Crystal & Space group & System & Theory & Remark & Result \\
\hline
orthorhombic GaVO3(010) surface & Cmcm & 18.1 Å thick film & HSE06 & not the ground state & maximum atom-resolved spin moment 1.725 μB \\
monoclinic Ga3AlInSb5 & Cm & - & r2SCANh & doubtful & imaginary refractive index (589 nm) 0.639 \\